Simulation summary

crystal & functional & remark & reaction threshold energy from thermochemistry at 0 K [eV] \\
\hline
gas-phase dissociative electron attachment e⁻ + In(NHMe) → In⁻ + NHMe & ωB97M-V//ωB97X-D3(BJ) & not checked against measurements; an atom's spin-orbit lowering may be too small & 2.43 \\